Crystal  Space group  Functional  Electronic density of states at the Fermi level N(EF) [per eV per atom]
V2CP MAX phase  P63/mmc  r2SCAN  0.41
LaPd4Si2  P42/mnm, tetragonal  r2SCAN  0.50
Eu3Ga2  C2/c, monoclinic  r2SCAN  0.84
La10In3Te3  P-62m, hexagonal  r2SCAN  0.82
Mn2Co4GaSi  R-3m, rhombohedral  r2SCAN  0.40
Rh4IrPt7  P-3m1, trigonal  r2SCAN  1.65
ScGe3  Pm-3m, cubic  r2SCAN  0.55
Sn3Sb2Se  P21/c, monoclinic  r2SCAN+rVV10  0.44
Ca2Ru2Si2B  C2/m  r2SCAN  0.31
Ni2InSn  Pmm2, orthorhombic  r2SCAN  0.52
Ti2Nb4Ge5  Ibam  r2SCAN  0.45
LaTh3As4  Cmmm, orthorhombic  r2SCAN+rVV10  0.51
CrB-type WB  -  r2SCAN  0.38
SnVTe4  C2/m  r2SCAN+rVV10  0.46
SnSiP3  Pnma  r2SCAN  0.25
Ba4Ge2Bi5  P2/m, monoclinic  r2SCAN+rVV10  0.43
Ti5NbIn6  Immm, orthorhombic  r2SCAN  0.53
Sr2Au3Sb  Fmmm, orthorhombic  r2SCAN  0.33
RhPd5  P4/mmm, tetragonal  r2SCAN  1.13
Fe2IrGa  P4/mmm, tetragonal  r2SCAN  0.48
BaRh2Zn3  Cmcm  r2SCAN  0.36
Rh3Bi2Se2  C2/m  r2SCAN  0.41
CaMn2Ga9  P6/mmm  r2SCAN  0.36
Sc3Cu  Immm, orthorhombic  r2SCAN  0.92
Y3Mg3PdCuGa  P-6, hexagonal  r2SCAN  0.83
Sr2CaTaO6  C2/m, monoclinic  r2SCAN  0.61
La2Ga2Sn  P4/mbm, tetragonal  r2SCAN  0.39
Hf2Ni2Sn  P4/mbm, tetragonal  r2SCAN  0.37
TiPd12Al3  P4/mmm, tetragonal  r2SCAN  0.64
Fr2NaI  P4/mmm  r2SCAN+rVV10  0.33
BaIrAl4  Pmma, orthorhombic  r2SCAN  0.35
Rh2MnSb  I4/mmm  r2SCAN  0.32